r2SCAN gives Sc<sub>2</sub>Fe<sub>3</sub>Si in P6<sub>3</sub>/mmc a relative volume expansion due to spin polarization of 7.57 % and a magnetic deformation parameter (Σ<sub>M</sub>) of 1.62 %.